Simulation summary

With DFT-LDA, we obtain for BaPd2As2 (C2/m) a cell volume per atom of 20 Å³/atom.
Calculations on tetragonal rutile tin(IV) oxide (+2% uniaxial strain along [001], other dimensions held) with SevenNet-l3i5+D3(BJ) (machine-learned potential) yield an elastic strain energy of 5.485 meV per atom and an applied uniaxial stress (σ > 0 for tension) of 6.946 GPa.